Simulation summary

Q: What does transition-state theory on optB88-vdW//r2SCAN+rVV10 give for tricarbonyl(trimethylenemethane)ruthenium adsorbed on a full inhibitor layer of trimethoxy(propyl)silane (bound by Si(nPr)(OMe)3 + H* → SiC5H13O2* + CH4O; 2.8 per nm²), less one molecule per cell, on amorphous SiO2 with 4.1 OH per 100 Å² of surface (in-plane cell area 1.45 nm², pressure of the gas 10 Pa) (remark: not checked against measurements; one patch of a glass that a learned potential made; the slab has a lower form; with estimated vibrations)?
A: The log10 θ_eq of the intact molecule at 250 °C, neglecting reactions is -4.0.